Task: estimate the PBE+D3(BJ) result for CdI2-type silicon(IV) sulfide.
Answer: enthalpy of formation -0.7 eV per atom
In the lab, SiS2 (Ibam) shows a formation enthalpy of -250.6 kJ/mol (298 K).

Task: estimate the DFT-PBEsol result for Al3AsSb2 (space group P3m1) (-1.5% biaxial strain in the (11-20) plane).
Answer: calculated energy gap 0.3 eV